First-principles data

1. in-plane Hf diffusion at the Cu(111)/TiN(111) coincidence interface (N-terminated TiN), matched at 4:3 surface cells, rotated by 30°, TiN strained by -2.4% and -2.4%: RPBE (remark: the same calculation in r2SCAN missed its lab check; an idealized interface) migration barrier of the Hf_Cu–V_Cu complex in the [-101] direction 3.58 eV, migration barrier of the Hf_Cu–V_Cu complex in the [1-21] direction 3.58 eV